SnSi₄C₂Ge₃ [Cm] was studied in PBEsol, where its enthalpy of formation equals 0.22 eV/atom.

Within PBEsol+D3, Al₂B₄P₅N [Cm] (remark: doubtful: it includes the strain energy of another functional's geometry) is found to have an enthalpy of formation of -0.49 eV/atom.